Simulation summary

Formula	Symmetry	Method	Result
CsSrBi	Pnma	r²SCAN+rVV10	volume 45 Å³ per atom
TlCuF5	C2/c	r²SCAN+rVV10	largest local moment 0.76 μ_B; saturation magnetic polarisation J_s 0.00 T; energetic preference for ferromagnetism over the lowest-lying alternative ordering -24 meV per magnetic atom